DFT results

MgCr2O4 [I41/amd], F substituting for O, 1 in 16 | r2SCAN | net spin moment of the cell: 1 μB | largest spin moment on one atom: 2.694 μB
w-AlN, Ge_Al defect, 1/18 substitution | MS2 | net spin moment of the cell: 0.926 μB | largest spin moment on one atom: 0.188 μB
γ-HMnO2 [P21/c], neutral H vacancy, 32-atom cell | r2SCAN | net spin moment of the cell: 1 μB | largest spin moment on one atom: 3.237 μB
BaSrHf2O6 [Cmmm], N substituting for O (site 2 of 3), 16.7% N | r2SCAN | net spin moment of the cell: 1 μB | largest spin moment on one atom: 0.649 μB